First-principles data

wurtzite ZnO with Cd on 8.33% of the cation sites, (0001) film at +2% biaxial strain, one quasi-random Zn44Cd4O48 cell
functional: r2SCAN+rVV10
(Z*_11 + Z*_22)/2 of Zn, mean, with axis 3 along c: 2.13 e
Z*_33(Zn), mean, with axis 3 along c: 2.13 e
(Z*_11 + Z*_22)/2 of Cd, mean, with axis 3 along c: 2.22 e
Z*_33(Cd), mean, with axis 3 along c: 2.24 e
(Z*_11 + Z*_22)/2 of O, mean, with axis 3 along c: -2.14 e
Z*_33(O), mean, with axis 3 along c: -2.14 e